Computed values

calcite-type ScBO3 in R-3c, temperature: 300, mass of: B, mass: 45.0 / Boltzmann equation in r2SCAN, with B's mass set to 45 / average lattice thermal conductivity at 300 K (BTE, r2SCAN) with the atomic mass of one element changed 17.40 W/(m K) / maximum directional κ_L at 300 K from the r2SCAN phonon Boltzmann transport equation with one element's mass modified 18.06 W/(m K) / lattice thermal conductivity along the least conductive direction at 300 K (BTE, r2SCAN, one element's atomic mass modified) 16.08 W/(m K) / lattice thermal conductivity anisotropy κ_max/κ_min at 300 K with one element's mass changed (BTE, r2SCAN) 1.12 / mean phonon thermal conductivity of the isotopically pure crystal at 300 K from the Boltzmann transport equation in r2SCAN, with the mass of one element altered 17.83 W/(m K) / average phonon linewidth-to-frequency ratio at 300 K from the r2SCAN Boltzmann transport equation with the mass of one element modified 1.34 %
chalcopyrite copper aluminium disulphide, temperature: 300, mass of: S, mass: 127.6 / Boltzmann equation in r2SCAN+rVV10, with S's mass set to 127.6 / average lattice thermal conductivity at 300 K (BTE, r2SCAN) with the atomic mass of one element changed 9.82 W/(m K) / maximum directional κ_L at 300 K from the r2SCAN phonon Boltzmann transport equation with one element's mass modified 9.87 W/(m K) / lattice thermal conductivity along the least conductive direction at 300 K (BTE, r2SCAN, one element's atomic mass modified) 9.79 W/(m K) / lattice thermal conductivity anisotropy κ_max/κ_min at 300 K with one element's mass changed (BTE, r2SCAN) 1.01 / mean phonon thermal conductivity of the isotopically pure crystal at 300 K from the Boltzmann transport equation in r2SCAN, with the mass of one element altered 9.90 W/(m K) / average phonon linewidth-to-frequency ratio at 300 K from the r2SCAN Boltzmann transport equation with the mass of one element modified 1.26 %
K2HgSnSe4 in I-42m, temperature: 300, mass of: K, mass: 85.5 / Boltzmann equation in r2SCAN, with K's mass set to 85.5 / average lattice thermal conductivity at 300 K (BTE, r2SCAN) with the atomic mass of one element changed 0.60 W/(m K) / maximum directional κ_L at 300 K from the r2SCAN phonon Boltzmann transport equation with one element's mass modified 0.97 W/(m K) / lattice thermal conductivity along the least conductive direction at 300 K (BTE, r2SCAN, one element's atomic mass modified) 0.42 W/(m K) / lattice thermal conductivity anisotropy κ_max/κ_min at 300 K with one element's mass changed (BTE, r2SCAN) 2.33 / mean phonon thermal conductivity of the isotopically pure crystal at 300 K from the Boltzmann transport equation in r2SCAN, with the mass of one element altered 0.61 W/(m K) / average phonon linewidth-to-frequency ratio at 300 K from the r2SCAN Boltzmann transport equation with the mass of one element modified 6.67 %
2H-silver cobaltite in P63/mmc, temperature: 300, mass of: Co, mass: 27.0 / Boltzmann equation in r2SCAN, with Co's mass set to 27 / average lattice thermal conductivity at 300 K (BTE, r2SCAN) with the atomic mass of one element changed 83.53 W/(m K) / maximum directional κ_L at 300 K from the r2SCAN phonon Boltzmann transport equation with one element's mass modified 105.34 W/(m K) / lattice thermal conductivity along the least conductive direction at 300 K (BTE, r2SCAN, one element's atomic mass modified) 39.90 W/(m K) / lattice thermal conductivity anisotropy κ_max/κ_min at 300 K with one element's mass changed (BTE, r2SCAN) 2.64 / mean phonon thermal conductivity of the isotopically pure crystal at 300 K from the Boltzmann transport equation in r2SCAN, with the mass of one element altered 84.86 W/(m K) / average phonon linewidth-to-frequency ratio at 300 K from the r2SCAN Boltzmann transport equation with the mass of one element modified 0.54 %
ZnGeAsP in Cc, temperature: 300, mass of: As, mass: 31.0 / Boltzmann equation in r2SCAN, with As's mass set to 31 / average lattice thermal conductivity at 300 K (BTE, r2SCAN) with the atomic mass of one element changed 34.18 W/(m K) / maximum directional κ_L at 300 K from the r2SCAN phonon Boltzmann transport equation with one element's mass modified 35.53 W/(m K) / lattice thermal conductivity along the least conductive direction at 300 K (BTE, r2SCAN, one element's atomic mass modified) 33.09 W/(m K) / lattice thermal conductivity anisotropy κ_max/κ_min at 300 K with one element's mass changed (BTE, r2SCAN) 1.07 / mean phonon thermal conductivity of the isotopically pure crystal at 300 K from the Boltzmann transport equation in r2SCAN, with the mass of one element altered 37.20 W/(m K) / average phonon linewidth-to-frequency ratio at 300 K from the r2SCAN Boltzmann transport equation with the mass of one element modified 0.67 %
ordered Mg0.25Cd0.75Se in P-43m, temperature: 300, mass of: Mg, mass: 58.0 / Boltzmann equation in r2SCAN+rVV10, with Mg's mass set to 58 / average lattice thermal conductivity at 300 K (BTE, r2SCAN) with the atomic mass of one element changed 4.93 W/(m K) / maximum directional κ_L at 300 K from the r2SCAN phonon Boltzmann transport equation with one element's mass modified 4.93 W/(m K) / lattice thermal conductivity along the least conductive direction at 300 K (BTE, r2SCAN, one element's atomic mass modified) 4.93 W/(m K) / lattice thermal conductivity anisotropy κ_max/κ_min at 300 K with one element's mass changed (BTE, r2SCAN) 1.00 / mean phonon thermal conductivity of the isotopically pure crystal at 300 K from the Boltzmann transport equation in r2SCAN, with the mass of one element altered 5.00 W/(m K) / average phonon linewidth-to-frequency ratio at 300 K from the r2SCAN Boltzmann transport equation with the mass of one element modified 2.30 %
Sc4In2O9 in P-3c1, temperature: 300, mass of: In, mass: 45.0 / Boltzmann equation in r2SCAN, with In's mass set to 45 / average lattice thermal conductivity at 300 K (BTE, r2SCAN) with the atomic mass of one element changed 13.78 W/(m K) / maximum directional κ_L at 300 K from the r2SCAN phonon Boltzmann transport equation with one element's mass modified 14.01 W/(m K) / lattice thermal conductivity along the least conductive direction at 300 K (BTE, r2SCAN, one element's atomic mass modified) 13.66 W/(m K) / lattice thermal conductivity anisotropy κ_max/κ_min at 300 K with one element's mass changed (BTE, r2SCAN) 1.03 / mean phonon thermal conductivity of the isotopically pure crystal at 300 K from the Boltzmann transport equation in r2SCAN, with the mass of one element altered 13.86 W/(m K) / average phonon linewidth-to-frequency ratio at 300 K from the r2SCAN Boltzmann transport equation with the mass of one element modified 1.44 %
Ge(TeO3)2 in P21/c, temperature: 300, mass of: Te, mass: 209.0 / Boltzmann equation in r2SCAN, with Te's mass set to 209 / average lattice thermal conductivity at 300 K (BTE, r2SCAN) with the atomic mass of one element changed 6.84 W/(m K) / maximum directional κ_L at 300 K from the r2SCAN phonon Boltzmann transport equation with one element's mass modified 10.80 W/(m K) / lattice thermal conductivity along the least conductive direction at 300 K (BTE, r2SCAN, one element's atomic mass modified) 4.08 W/(m K) / lattice thermal conductivity anisotropy κ_max/κ_min at 300 K with one element's mass changed (BTE, r2SCAN) 2.65 / mean phonon thermal conductivity of the isotopically pure crystal at 300 K from the Boltzmann transport equation in r2SCAN, with the mass of one element altered 7.01 W/(m K) / average phonon linewidth-to-frequency ratio at 300 K from the r2SCAN Boltzmann transport equation with the mass of one element modified 1.33 %
ordered CdSe0.5S0.5 in Pna21, temperature: 300, mass of: Cd, mass: 24.3 / Boltzmann equation in r2SCAN, with Cd's mass set to 24.3 / average lattice thermal conductivity at 300 K (BTE, r2SCAN) with the atomic mass of one element changed 6.15 W/(m K) / maximum directional κ_L at 300 K from the r2SCAN phonon Boltzmann transport equation with one element's mass modified 6.85 W/(m K) / lattice thermal conductivity along the least conductive direction at 300 K (BTE, r2SCAN, one element's atomic mass modified) 5.76 W/(m K) / lattice thermal conductivity anisotropy κ_max/κ_min at 300 K with one element's mass changed (BTE, r2SCAN) 1.19 / mean phonon thermal conductivity of the isotopically pure crystal at 300 K from the Boltzmann transport equation in r2SCAN, with the mass of one element altered 6.27 W/(m K) / average phonon linewidth-to-frequency ratio at 300 K from the r2SCAN Boltzmann transport equation with the mass of one element modified 1.75 %
stannite Cu2ZnSiTe4, temperature: 300, mass of: Zn, mass: 112.4 / Boltzmann equation in r2SCAN+rVV10, with Zn's mass set to 112.4 / average lattice thermal conductivity at 300 K (BTE, r2SCAN) with the atomic mass of one element changed 7.86 W/(m K) / maximum directional κ_L at 300 K from the r2SCAN phonon Boltzmann transport equation with one element's mass modified 8.20 W/(m K) / lattice thermal conductivity along the least conductive direction at 300 K (BTE, r2SCAN, one element's atomic mass modified) 7.19 W/(m K) / lattice thermal conductivity anisotropy κ_max/κ_min at 300 K with one element's mass changed (BTE, r2SCAN) 1.14 / mean phonon thermal conductivity of the isotopically pure crystal at 300 K from the Boltzmann transport equation in r2SCAN, with the mass of one element altered 8.09 W/(m K) / average phonon linewidth-to-frequency ratio at 300 K from the r2SCAN Boltzmann transport equation with the mass of one element modified 1.20 %
RbZnAuS2 in Cccm, temperature: 300, mass of: Rb, mass: 55.0 / Boltzmann equation in r2SCAN, with Rb's mass set to 55 / average lattice thermal conductivity at 300 K (BTE, r2SCAN) with the atomic mass of one element changed 0.89 W/(m K) / maximum directional κ_L at 300 K from the r2SCAN phonon Boltzmann transport equation with one element's mass modified 1.18 W/(m K) / lattice thermal conductivity along the least conductive direction at 300 K (BTE, r2SCAN, one element's atomic mass modified) 0.38 W/(m K) / lattice thermal conductivity anisotropy κ_max/κ_min at 300 K with one element's mass changed (BTE, r2SCAN) 3.10 / mean phonon thermal conductivity of the isotopically pure crystal at 300 K from the Boltzmann transport equation in r2SCAN, with the mass of one element altered 0.90 W/(m K) / average phonon linewidth-to-frequency ratio at 300 K from the r2SCAN Boltzmann transport equation with the mass of one element modified 3.60 %
Cd3SeS2 in Fdd2, temperature: 300, mass of: Se, mass: 127.6 / Boltzmann equation in r2SCAN+rVV10, with Se's mass set to 127.6 / average lattice thermal conductivity at 300 K (BTE, r2SCAN) with the atomic mass of one element changed 3.15 W/(m K) / maximum directional κ_L at 300 K from the r2SCAN phonon Boltzmann transport equation with one element's mass modified 3.31 W/(m K) / lattice thermal conductivity along the least conductive direction at 300 K (BTE, r2SCAN, one element's atomic mass modified) 3.02 W/(m K) / lattice thermal conductivity anisotropy κ_max/κ_min at 300 K with one element's mass changed (BTE, r2SCAN) 1.10 / mean phonon thermal conductivity of the isotopically pure crystal at 300 K from the Boltzmann transport equation in r2SCAN, with the mass of one element altered 3.18 W/(m K) / average phonon linewidth-to-frequency ratio at 300 K from the r2SCAN Boltzmann transport equation with the mass of one element modified 1.68 %
CuGaSnS4 in I-4, temperature: 300, mass of: Cu, mass: 200.0 / Boltzmann equation in r2SCAN+rVV10, with Cu's mass set to 200 / average lattice thermal conductivity at 300 K (BTE, r2SCAN) with the atomic mass of one element changed 4.56 W/(m K) / maximum directional κ_L at 300 K from the r2SCAN phonon Boltzmann transport equation with one element's mass modified 4.93 W/(m K) / lattice thermal conductivity along the least conductive direction at 300 K (BTE, r2SCAN, one element's atomic mass modified) 4.37 W/(m K) / lattice thermal conductivity anisotropy κ_max/κ_min at 300 K with one element's mass changed (BTE, r2SCAN) 1.13 / mean phonon thermal conductivity of the isotopically pure crystal at 300 K from the Boltzmann transport equation in r2SCAN, with the mass of one element altered 4.67 W/(m K) / average phonon linewidth-to-frequency ratio at 300 K from the r2SCAN Boltzmann transport equation with the mass of one element modified 1.01 %
LiLuTeS in P3m1, temperature: 300, mass of: S, mass: 79.0 / Boltzmann equation in r2SCAN, with S's mass set to 79 / average lattice thermal conductivity at 300 K (BTE, r2SCAN) with the atomic mass of one element changed 7.56 W/(m K) / maximum directional κ_L at 300 K from the r2SCAN phonon Boltzmann transport equation with one element's mass modified 9.13 W/(m K) / lattice thermal conductivity along the least conductive direction at 300 K (BTE, r2SCAN, one element's atomic mass modified) 4.41 W/(m K) / lattice thermal conductivity anisotropy κ_max/κ_min at 300 K with one element's mass changed (BTE, r2SCAN) 2.07 / mean phonon thermal conductivity of the isotopically pure crystal at 300 K from the Boltzmann transport equation in r2SCAN, with the mass of one element altered 7.65 W/(m K) / average phonon linewidth-to-frequency ratio at 300 K from the r2SCAN Boltzmann transport equation with the mass of one element modified 1.27 %
MoSi2-type OsAl2, temperature: 300, mass of: Al, mass: 9.0 / Boltzmann equation in r2SCAN, with Al's mass set to 9 / average lattice thermal conductivity at 300 K (BTE, r2SCAN) with the atomic mass of one element changed 37.30 W/(m K) / maximum directional κ_L at 300 K from the r2SCAN phonon Boltzmann transport equation with one element's mass modified 39.49 W/(m K) / lattice thermal conductivity along the least conductive direction at 300 K (BTE, r2SCAN, one element's atomic mass modified) 32.93 W/(m K) / lattice thermal conductivity anisotropy κ_max/κ_min at 300 K with one element's mass changed (BTE, r2SCAN) 1.20 / mean phonon thermal conductivity of the isotopically pure crystal at 300 K from the Boltzmann transport equation in r2SCAN, with the mass of one element altered 39.79 W/(m K) / average phonon linewidth-to-frequency ratio at 300 K from the r2SCAN Boltzmann transport equation with the mass of one element modified 0.83 %
Mg2VO3 in P-3m1, temperature: 300, mass of: Mg, mass: 50.9 / Boltzmann equation in r2SCAN, with Mg's mass set to 50.9 (remark: without scattering by spins) / average lattice thermal conductivity at 300 K (BTE, r2SCAN) with the atomic mass of one element changed 22.20 W/(m K) / maximum directional κ_L at 300 K from the r2SCAN phonon Boltzmann transport equation with one element's mass modified 25.04 W/(m K) / lattice thermal conductivity along the least conductive direction at 300 K (BTE, r2SCAN, one element's atomic mass modified) 20.78 W/(m K) / lattice thermal conductivity anisotropy κ_max/κ_min at 300 K with one element's mass changed (BTE, r2SCAN) 1.20 / mean phonon thermal conductivity of the isotopically pure crystal at 300 K from the Boltzmann transport equation in r2SCAN, with the mass of one element altered 23.11 W/(m K) / lattice thermal conductivity along the a axis at 300 K from the Boltzmann transport equation in r2SCAN with the atomic mass of one element changed 20.78 W/(m K)
AgMgGaTe3 in Cm, temperature: 300, mass of: Mg, mass: 107.9 / Boltzmann equation in r2SCAN+rVV10, with Mg's mass set to 107.9 / average lattice thermal conductivity at 300 K (BTE, r2SCAN) with the atomic mass of one element changed 1.86 W/(m K) / maximum directional κ_L at 300 K from the r2SCAN phonon Boltzmann transport equation with one element's mass modified 2.29 W/(m K) / lattice thermal conductivity along the least conductive direction at 300 K (BTE, r2SCAN, one element's atomic mass modified) 1.64 W/(m K) / lattice thermal conductivity anisotropy κ_max/κ_min at 300 K with one element's mass changed (BTE, r2SCAN) 1.40 / mean phonon thermal conductivity of the isotopically pure crystal at 300 K from the Boltzmann transport equation in r2SCAN, with the mass of one element altered 1.87 W/(m K) / average phonon linewidth-to-frequency ratio at 300 K from the r2SCAN Boltzmann transport equation with the mass of one element modified 2.97 %
ilmenite-type zinc tin trioxide, temperature: 300, mass of: Sn, mass: 72.6 / Boltzmann equation in r2SCAN, with Sn's mass set to 72.6 / average lattice thermal conductivity at 300 K (BTE, r2SCAN) with the atomic mass of one element changed 7.10 W/(m K) / maximum directional κ_L at 300 K from the r2SCAN phonon Boltzmann transport equation with one element's mass modified 7.85 W/(m K) / lattice thermal conductivity along the least conductive direction at 300 K (BTE, r2SCAN, one element's atomic mass modified) 5.61 W/(m K) / lattice thermal conductivity anisotropy κ_max/κ_min at 300 K with one element's mass changed (BTE, r2SCAN) 1.40 / mean phonon thermal conductivity of the isotopically pure crystal at 300 K from the Boltzmann transport equation in r2SCAN, with the mass of one element altered 7.18 W/(m K) / average phonon linewidth-to-frequency ratio at 300 K from the r2SCAN Boltzmann transport equation with the mass of one element modified 2.20 %
CuHg2InS4 in I-4, temperature: 300, mass of: Hg, mass: 65.4 / Boltzmann equation in r2SCAN, with Hg's mass set to 65.4 (remark: without scattering by electrons) / average lattice thermal conductivity at 300 K (BTE, r2SCAN) with the atomic mass of one element changed 2.28 W/(m K) / maximum directional κ_L at 300 K from the r2SCAN phonon Boltzmann transport equation with one element's mass modified 2.43 W/(m K) / lattice thermal conductivity along the least conductive direction at 300 K (BTE, r2SCAN, one element's atomic mass modified) 2.21 W/(m K) / lattice thermal conductivity anisotropy κ_max/κ_min at 300 K with one element's mass changed (BTE, r2SCAN) 1.10 / mean phonon thermal conductivity of the isotopically pure crystal at 300 K from the Boltzmann transport equation in r2SCAN, with the mass of one element altered 2.29 W/(m K) / lattice thermal conductivity along the a axis at 300 K from the Boltzmann transport equation in r2SCAN with the atomic mass of one element changed 2.21 W/(m K)
ordered GeSe0.25S0.75 in P-1, temperature: 300, mass of: Se, mass: 32.1 / Boltzmann equation in r2SCAN+D4, with Se's mass set to 32.1 / average lattice thermal conductivity at 300 K (BTE, r2SCAN) with the atomic mass of one element changed 4.39 W/(m K) / maximum directional κ_L at 300 K from the r2SCAN phonon Boltzmann transport equation with one element's mass modified 8.29 W/(m K) / lattice thermal conductivity along the least conductive direction at 300 K (BTE, r2SCAN, one element's atomic mass modified) 1.31 W/(m K) / lattice thermal conductivity anisotropy κ_max/κ_min at 300 K with one element's mass changed (BTE, r2SCAN) 6.32 / mean phonon thermal conductivity of the isotopically pure crystal at 300 K from the Boltzmann transport equation in r2SCAN, with the mass of one element altered 4.60 W/(m K) / average phonon linewidth-to-frequency ratio at 300 K from the r2SCAN Boltzmann transport equation with the mass of one element modified 1.20 %
ZnBe2Te3 in Cc, temperature: 300, mass of: Zn, mass: 47.4 / Boltzmann equation in r2SCAN, with Zn's mass set to 47.4 / average lattice thermal conductivity at 300 K (BTE, r2SCAN) with the atomic mass of one element changed 22.02 W/(m K) / maximum directional κ_L at 300 K from the r2SCAN phonon Boltzmann transport equation with one element's mass modified 23.49 W/(m K) / lattice thermal conductivity along the least conductive direction at 300 K (BTE, r2SCAN, one element's atomic mass modified) 20.35 W/(m K) / lattice thermal conductivity anisotropy κ_max/κ_min at 300 K with one element's mass changed (BTE, r2SCAN) 1.15 / mean phonon thermal conductivity of the isotopically pure crystal at 300 K from the Boltzmann transport equation in r2SCAN, with the mass of one element altered 24.36 W/(m K) / average phonon linewidth-to-frequency ratio at 300 K from the r2SCAN Boltzmann transport equation with the mass of one element modified 0.50 %
wurtz-stannite Li2CdSnS4, temperature: 300, mass of: Li, mass: 107.9 / Boltzmann equation in r2SCAN, with Li's mass set to 107.9 / average lattice thermal conductivity at 300 K (BTE, r2SCAN) with the atomic mass of one element changed 4.41 W/(m K) / maximum directional κ_L at 300 K from the r2SCAN phonon Boltzmann transport equation with one element's mass modified 5.05 W/(m K) / lattice thermal conductivity along the least conductive direction at 300 K (BTE, r2SCAN, one element's atomic mass modified) 3.28 W/(m K) / lattice thermal conductivity anisotropy κ_max/κ_min at 300 K with one element's mass changed (BTE, r2SCAN) 1.54 / mean phonon thermal conductivity of the isotopically pure crystal at 300 K from the Boltzmann transport equation in r2SCAN, with the mass of one element altered 4.58 W/(m K) / average phonon linewidth-to-frequency ratio at 300 K from the r2SCAN Boltzmann transport equation with the mass of one element modified 1.85 %
HgZn2Te3 in Imm2, temperature: 300, mass of: Hg, mass: 65.4 / Boltzmann equation in r2SCAN+rVV10, with Hg's mass set to 65.4 / average lattice thermal conductivity at 300 K (BTE, r2SCAN) with the atomic mass of one element changed 3.89 W/(m K) / maximum directional κ_L at 300 K from the r2SCAN phonon Boltzmann transport equation with one element's mass modified 4.12 W/(m K) / lattice thermal conductivity along the least conductive direction at 300 K (BTE, r2SCAN, one element's atomic mass modified) 3.76 W/(m K) / lattice thermal conductivity anisotropy κ_max/κ_min at 300 K with one element's mass changed (BTE, r2SCAN) 1.10 / mean phonon thermal conductivity of the isotopically pure crystal at 300 K from the Boltzmann transport equation in r2SCAN, with the mass of one element altered 3.94 W/(m K) / average phonon linewidth-to-frequency ratio at 300 K from the r2SCAN Boltzmann transport equation with the mass of one element modified 2.05 %
CuZn2GaTe4 in I-42m, temperature: 300, mass of: Ga, mass: 28.0 / Boltzmann equation in r2SCAN+rVV10, with Ga's mass set to 28 / average lattice thermal conductivity at 300 K (BTE, r2SCAN) with the atomic mass of one element changed 12.72 W/(m K) / maximum directional κ_L at 300 K from the r2SCAN phonon Boltzmann transport equation with one element's mass modified 12.75 W/(m K) / lattice thermal conductivity along the least conductive direction at 300 K (BTE, r2SCAN, one element's atomic mass modified) 12.71 W/(m K) / lattice thermal conductivity anisotropy κ_max/κ_min at 300 K with one element's mass changed (BTE, r2SCAN) 1.00 / mean phonon thermal conductivity of the isotopically pure crystal at 300 K from the Boltzmann transport equation in r2SCAN, with the mass of one element altered 13.13 W/(m K) / average phonon linewidth-to-frequency ratio at 300 K from the r2SCAN Boltzmann transport equation with the mass of one element modified 0.97 %
Cu2Ga2Se3S in C2, temperature: 300, mass of: Cu, mass: 107.9 / Boltzmann equation in r2SCAN, with Cu's mass set to 107.9 / average lattice thermal conductivity at 300 K (BTE, r2SCAN) with the atomic mass of one element changed 4.72 W/(m K) / maximum directional κ_L at 300 K from the r2SCAN phonon Boltzmann transport equation with one element's mass modified 4.98 W/(m K) / lattice thermal conductivity along the least conductive direction at 300 K (BTE, r2SCAN, one element's atomic mass modified) 4.58 W/(m K) / lattice thermal conductivity anisotropy κ_max/κ_min at 300 K with one element's mass changed (BTE, r2SCAN) 1.09 / mean phonon thermal conductivity of the isotopically pure crystal at 300 K from the Boltzmann transport equation in r2SCAN, with the mass of one element altered 4.74 W/(m K) / average phonon linewidth-to-frequency ratio at 300 K from the r2SCAN Boltzmann transport equation with the mass of one element modified 2.56 %
LiPmTe2 in P3m1, temperature: 300, mass of: Li, mass: 23.0 / Boltzmann equation in r2SCAN, with Li's mass set to 23 / average lattice thermal conductivity at 300 K (BTE, r2SCAN) with the atomic mass of one element changed 2.99 W/(m K) / maximum directional κ_L at 300 K from the r2SCAN phonon Boltzmann transport equation with one element's mass modified 3.71 W/(m K) / lattice thermal conductivity along the least conductive direction at 300 K (BTE, r2SCAN, one element's atomic mass modified) 1.57 W/(m K) / lattice thermal conductivity anisotropy κ_max/κ_min at 300 K with one element's mass changed (BTE, r2SCAN) 2.37 / mean phonon thermal conductivity of the isotopically pure crystal at 300 K from the Boltzmann transport equation in r2SCAN, with the mass of one element altered 3.02 W/(m K) / average phonon linewidth-to-frequency ratio at 300 K from the r2SCAN Boltzmann transport equation with the mass of one element modified 2.23 %
CaBe2As2 in P-3m1, temperature: 300, mass of: Ca, mass: 24.3 / Boltzmann equation in r2SCAN, with Ca's mass set to 24.3 / average lattice thermal conductivity at 300 K (BTE, r2SCAN) with the atomic mass of one element changed 23.27 W/(m K) / maximum directional κ_L at 300 K from the r2SCAN phonon Boltzmann transport equation with one element's mass modified 27.56 W/(m K) / lattice thermal conductivity along the least conductive direction at 300 K (BTE, r2SCAN, one element's atomic mass modified) 14.69 W/(m K) / lattice thermal conductivity anisotropy κ_max/κ_min at 300 K with one element's mass changed (BTE, r2SCAN) 1.88 / mean phonon thermal conductivity of the isotopically pure crystal at 300 K from the Boltzmann transport equation in r2SCAN, with the mass of one element altered 23.38 W/(m K) / average phonon linewidth-to-frequency ratio at 300 K from the r2SCAN Boltzmann transport equation with the mass of one element modified 0.68 %
chalcopyrite magnesium silicon arsenide in I-42d, temperature: 300, mass of: Mg, mass: 112.4 / Boltzmann equation in r2SCAN+rVV10, with Mg's mass set to 112.4 / average lattice thermal conductivity at 300 K (BTE, r2SCAN) with the atomic mass of one element changed 10.06 W/(m K) / maximum directional κ_L at 300 K from the r2SCAN phonon Boltzmann transport equation with one element's mass modified 10.42 W/(m K) / lattice thermal conductivity along the least conductive direction at 300 K (BTE, r2SCAN, one element's atomic mass modified) 9.34 W/(m K) / lattice thermal conductivity anisotropy κ_max/κ_min at 300 K with one element's mass changed (BTE, r2SCAN) 1.12 / mean phonon thermal conductivity of the isotopically pure crystal at 300 K from the Boltzmann transport equation in r2SCAN, with the mass of one element altered 10.52 W/(m K) / average phonon linewidth-to-frequency ratio at 300 K from the r2SCAN Boltzmann transport equation with the mass of one element modified 0.72 %
Mg14CdZnO16 in P4/mmm, temperature: 300, grain: 20, mass of: Cd, mass: 200.6 / Boltzmann equation in r2SCAN, with Cd's mass set to 200.6 / average lattice thermal conductivity at 300 K (BTE, r2SCAN) with the atomic mass of one element changed 12.89 W/(m K) / maximum directional κ_L at 300 K from the r2SCAN phonon Boltzmann transport equation with one element's mass modified 13.68 W/(m K) / lattice thermal conductivity along the least conductive direction at 300 K (BTE, r2SCAN, one element's atomic mass modified) 12.49 W/(m K) / lattice thermal conductivity anisotropy κ_max/κ_min at 300 K with one element's mass changed (BTE, r2SCAN) 1.10 / mean phonon thermal conductivity of the isotopically pure crystal at 300 K from the Boltzmann transport equation in r2SCAN, with the mass of one element altered 13.39 W/(m K) / average phonon linewidth-to-frequency ratio at 300 K from the r2SCAN Boltzmann transport equation with the mass of one element modified 1.39 %
CaAu2O4 in I41/a, temperature: 300, mass of: Au, mass: 40.0 / Boltzmann equation in r2SCAN, with Au's mass set to 40 / average lattice thermal conductivity at 300 K (BTE, r2SCAN) with the atomic mass of one element changed 12.90 W/(m K) / maximum directional κ_L at 300 K from the r2SCAN phonon Boltzmann transport equation with one element's mass modified 13.70 W/(m K) / lattice thermal conductivity along the least conductive direction at 300 K (BTE, r2SCAN, one element's atomic mass modified) 12.50 W/(m K) / lattice thermal conductivity anisotropy κ_max/κ_min at 300 K with one element's mass changed (BTE, r2SCAN) 1.10 / mean phonon thermal conductivity of the isotopically pure crystal at 300 K from the Boltzmann transport equation in r2SCAN, with the mass of one element altered 12.97 W/(m K) / average phonon linewidth-to-frequency ratio at 300 K from the r2SCAN Boltzmann transport equation with the mass of one element modified 1.10 %
Nb3SiN in Cmcm, temperature: 300, grain: 20, mass of: Si, mass: 92.9 / Boltzmann equation in r2SCAN, with Si's mass set to 92.9 (remark: without scattering by electrons; metallic, and in good metals electrons carry most of the heat; the lattice part leaves out scattering by electrons, so may be too high) / average lattice thermal conductivity at 300 K (BTE, r2SCAN) with the atomic mass of one element changed 16.45 W/(m K) / maximum directional κ_L at 300 K from the r2SCAN phonon Boltzmann transport equation with one element's mass modified 19.76 W/(m K) / lattice thermal conductivity along the least conductive direction at 300 K (BTE, r2SCAN, one element's atomic mass modified) 10.36 W/(m K) / lattice thermal conductivity anisotropy κ_max/κ_min at 300 K with one element's mass changed (BTE, r2SCAN) 1.91 / mean phonon thermal conductivity of the isotopically pure crystal at 300 K from the Boltzmann transport equation in r2SCAN, with the mass of one element altered 16.70 W/(m K) / lattice thermal conductivity along the a axis at 300 K from the Boltzmann transport equation in r2SCAN with the atomic mass of one element changed 19.76 W/(m K)
barium calcium tungsten oxide in I4/m, temperature: 300, mass of: Ba, mass: 87.6 / Boltzmann equation in r2SCAN, with Ba's mass set to 87.6 / average lattice thermal conductivity at 300 K (BTE, r2SCAN) with the atomic mass of one element changed 1.67 W/(m K) / maximum directional κ_L at 300 K from the r2SCAN phonon Boltzmann transport equation with one element's mass modified 1.70 W/(m K) / lattice thermal conductivity along the least conductive direction at 300 K (BTE, r2SCAN, one element's atomic mass modified) 1.65 W/(m K) / lattice thermal conductivity anisotropy κ_max/κ_min at 300 K with one element's mass changed (BTE, r2SCAN) 1.03 / mean phonon thermal conductivity of the isotopically pure crystal at 300 K from the Boltzmann transport equation in r2SCAN, with the mass of one element altered 1.68 W/(m K) / average phonon linewidth-to-frequency ratio at 300 K from the r2SCAN Boltzmann transport equation with the mass of one element modified 5.04 %